{"formula": "Zn3InPTe3", "sg": "R3m", "case": "carriers: both", "xc": "HSE06 with spin-orbit coupling where it matters, averaged at 300 K", "average effective mass of holes with the HSE06 hybrid functional [m0]": 0.39}
{"formula": "Sr₇LaTa₄Nb₂V₂O₂₄", "sg": "No. 5", "xc": "r2SCAN", "maximum local magnetic moment [Bohr magnetons]": 1.83, "net magnetization [T]": 0.00, "abs(P(E_F)) [%]": 0.00, "energy advantage of parallel spin alignment over the best alternative arrangement [meV per magnetic atom]": -6}
{"formula": "Pb2TiO6", "sg": "Pbcn", "case": "temperature: 300, grain: 50", "xc": "Boltzmann equation in PET-MAD, on a structure that the potential relaxed and DFT didn't", "mean phonon thermal conductivity κ_ph at 300 K from the Peierls-Boltzmann equation with a learned interatomic potential [W/m-K]": 4.34, "maximum directional lattice thermal conductivity κ_lat at T = 300 K (BTE with MLIP force constants) [W/m-K]": 4.95, "lowest principal lattice thermal conductivity (LTC) at 300 K from a phonon BTE calculation with a machine learning potential (MLP) [W/m-K]": 3.21, "max/min LTC anisotropy at 300 K (MLIP-BTE)": 1.54, "isotopically pure mean κ_L at 300 K (MLIP, BTE) [W/m-K]": 4.34, "mean ratio of phonon linewidth to phonon frequency at 300 K from the Boltzmann equation with MLIP force constants [%]": 2.23}
{"formula": "ScGa₂RhO₆", "sg": "No. 2", "xc": "r2SCAN", "shear modulus μ [GPa]": 65, "tensile modulus [GPa]": 173}
{"formula": "ordered Ba₀.₂₅Sr₀.₇₅MnO₃", "sg": "No. 166", "xc": "r2SCAN", "formation energy per atom [eV/atom]": -2.56}
{"formula": "calcite lutetium orthoborate", "sg": "No. 167", "xc": "r2SCAN", "formation energy per atom [eV/atom]": -3.31}
{"formula": "Sn₃S₄", "sg": "No. 221", "xc": "r2SCAN+rVV10", "net magnetic moment μ [μB per atom]": 0.00}
{"formula": "Sc₈Co₇Rh", "sg": "No. 221", "xc": "r2SCAN", "density ρ [g/cc]": 5.81, "energy relative to the most stable decomposition products [meV/atom]": 2, "cohesive energy (E_coh) [eV/atom]": 4.81, "Fermi-level density of states [per eV per atom]": 0.26}